DFT results

compound & symmetry & case & functional & remark & formation enthalpy [eV] \\
\hline
Cd4Hg3SeTe6 & P1, no. 1 & neutral point defect Vac_Te (site 1 of 6), 28-atom simulation cell, with respect to the elemental phases & r2SCAN & - & 1.78 \\
Zr2IrCo3 & R-3m, no. 166 & neutral point defect Vac_Ir, 24-atom simulation cell, with respect to the elemental phases & PBEsol & - & 3.56 \\
Zn4S2SeTe & P3m1, no. 156 & neutral point defect Vac_Zn (site 1 of 8), 48-atom simulation cell, with respect to the elemental phases & r2SCAN+SOC & doubtful: it includes the strain energy of another functional's geometry & 2.24 \\
Ba3Sc2ZrO9 & P-3m1, no. 164 & neutral point defect Vac_O (next to 2 Sc), 30-atom simulation cell, with respect to the elemental phases & MACE-MPA-0 (machine-learned potential) & - & -0.28 \\